Calculated properties

MgZnLa2Sn2 [Immm, No. 71] was studied in HSE06 hybrid DFT, where its D(E) averaged from about 0.2 eV below to about 0.2 eV above E_F equals 0.376 states/eV per atom, its G_H equals 36.91 GPa, its Hill-averaged Young's modulus equals 90.73 GPa, its ν (Hill average) equals 0.229, its polycrystalline longitudinal elastic wave velocity v_l equals 4.161 km/s and its transverse wave speed c_T in a polycrystalline solid equals 2.466 km/s.
Within rSCAN, AlGaSSe2 [P1, No. 1] is found to have a calculated band gap of 2.37 eV.
Within DFT-LDA, BaAuZn2Pb [I4mm] (on the lattice of BaAuZn2Ge) is found to have a D(E) averaged from about 0.2 eV below to about 0.2 eV above E_F of 0.377 states/eV per atom.
high quartz (silica) was studied in r2SCAN meta-GGA, where its unit-cell parameter a equals 5.062 Å, its cell length c equals 5.544 Å, its mass per unit volume equals 2.433 g/cm^3, its mean nearest-neighbour (NN) spacing equals 1.609 Å, its minimum distance from O to its nearest neighbors equals 1.609 Å and its maximum distance from O to its first-shell neighbors equals 1.609 Å. When SiO2 (P6222) is measured, a = 4.999, c = 5.459 Å (β-quartz) and the density is 2.533 g/cm³ (high quartz (hexagonal, called α in source), high-temperature form).